The etch step (*O)2SiF2 + CF2(g) → (*O)SiF2-CF2-*O (CF2 inserting into the Si-O back bond) on α-quartz SiO2(0001) with a silanol number of 9.7 OH/nm² (all geminal) (lateral cell size: 1.44 nm²) was studied in HSE06-D3(BJ)//r2SCAN+rVV10 with a CCSD(T) cluster correction (remark: r2SCAN+rVV10 missed its lab check on barriers; a higher saddle may lie on the way), where its activation barrier relative to the adsorbed reactants equals 1.60 eV, its barrier height relative to the separated reactants equals 1.16 eV and its reverse activation energy equals 1.12 eV. Within one-shot HSE06 on r2SCAN+rVV10 orbitals and geometries, an isolated HfO2(111) slab of 5 cation planes built from the cubic P-43m phase (2 × (O → 2 F) per face per cell, cell area 44 Å²) (remark: not checked against measurements) is found to have a parent bulk phase energy with the monoclinic (P21/c) bulk set to zero of 184.8 meV per cation. Within RPBE//rev-vdW-DF2, the (11-21) surface of Ni2Al3 in P-3m1 (outer planes as cut: Al/Ni/Al/Ni at depths of 0.0/0.4/0.7/0.9 Å, axes: 4.0 × 4.0 × 4.9 Å) (remark: not checked against measurements) is found to have a vacuum work function of 4.36 eV. Zn-substituted GaAs (F-43m, 1.56% Zn occupancy on the Ga site, 3.4×10²⁰ cm⁻³) (periodic neutral impurities, r2SCAN lattice of the undoped host, spin-orbit coupling neglected) was studied in r2SCAN (remark: not checked against measurements), where its rigid-band Fermi energy measured downward from the valence band edge of the dopant-free host at matched hole density equals 0.143 eV and its Fermi-level DOS of the undoped crystal in the rigid-band approximation (RBA) at the same hole density p equals 3.7e+21 per eV per cm³.